DFT results

According to r²SCAN+SOC, In substituting for Si (10-fold site) in Ta5Si3 [Fmmm] (1 in 12) has a density of states N(E) averaged over approximately E_F ± 0.4 eV of 0.316 states/eV per atom.
According to rev-vdW-DF2, the neutral tin self-interstitial in GaSn2Ti6 [P31m, No. 157] (27-atom supercell) has a density of states N(E) averaged over approximately E_F ± 0.4 eV of 0.965 states/eV per atom.
At the GGA-PBEsol level, a neutral Se vacancy (next to 3 Mo) in a sheet of NbMo2Se6 (27-atom cell) shows a density of states N(E) averaged over approximately E_F ± 0.4 eV of 0.493 states/eV per atom, a net spin magnetisation per cell of 0.000 μB and a maximum local spin moment of 0.000 μB.
According to LDA, a neutral Se vacancy (site 1 of 3) in Y6BiSe5 [C2/m] (36-atom cell) has a density of states N(E) averaged over approximately E_F ± 0.4 eV of 0.499 states/eV per atom.
At the HSE level, a neutral vacancy on the scandium sublattice (12-fold site) in OSc4 [Pm-3m, No. 221] (35-atom supercell) shows a density of states N(E) averaged over approximately E_F ± 0.4 eV of 1.048 states/eV per atom.
According to r²SCAN, a mercury-on-indium substitution in CoInNi2Sb [P-6m2, No. 187] (site fraction 1/6) (remark: doubtful: the cells may be in different spin or electronic states, so their differences needn't come from the stated change) has a density of states N(E) averaged over approximately E_F ± 0.4 eV of 0.781 states/eV per atom.
According to N12, a neutral vacancy on the tantalum sublattice in Mo3NbTa2 [P4/mmm, No. 123] (24-atom supercell) has a density of states N(E) averaged over approximately E_F ± 0.4 eV of 0.868 states/eV per atom.
At the HSE level, a neutral germanium antisite on the silicon site (4-fold site) in GeLa2Ni4Si3 [P-4m2, No. 115] (30-atom supercell) shows a density of states N(E) averaged over approximately E_F ± 0.4 eV of 0.458 states/eV per atom.
At the HSE level, CN3Nb3W [P3m1, No. 156] shows a density of states N(E) averaged over approximately E_F ± 0.4 eV of 0.097 states/eV per atom.
According to r²SCAN, the neutral molybdenum self-interstitial in molybdenum monoarsenide [P3m1, No. 156] (36-atom supercell) has a density of states N(E) averaged over approximately E_F ± 0.4 eV of 0.466 states/eV per atom.
At the r²SCAN level, a neutral vacancy on the calcium sublattice in Ca4Pd3Rh [P4/mmm, No. 123] (32-atom supercell) shows a density of states N(E) averaged over approximately E_F ± 0.4 eV of 0.397 states/eV per atom.
At the r²SCAN level, a bismuth-on-iridium substitution in NiAs-type IrSn [P63/mmc, No. 194] (doped with 8.33% bismuth) shows a density of states N(E) averaged over approximately E_F ± 0.4 eV of 0.475 states/eV per atom.
According to TASK, a platinum-on-silver substitution (site 2 of 8) in Ag8CuIn5 [P3m1, No. 156] (doped with 12.5% platinum) has a density of states N(E) averaged over approximately E_F ± 0.4 eV of 0.306 states/eV per atom.
According to HSE12, Al2CuFeIr2Ti2 [P-4m2, No. 115] has a density of states N(E) averaged over approximately E_F ± 0.4 eV of 0.248 states/eV per atom.
According to r²SCAN-L, Ge substituting for Se in PdSe [P42/m] (1 in 16) has a density of states N(E) averaged over approximately E_F ± 0.4 eV of 0.345 states/eV per atom.
According to HISS, an arsenic-on-nitrogen substitution (next to 6 Ta) in MoN3Ta2 [P-6m2, No. 187] (site fraction 1/12) has a density of states N(E) averaged over approximately E_F ± 0.4 eV of 0.215 states/eV per atom.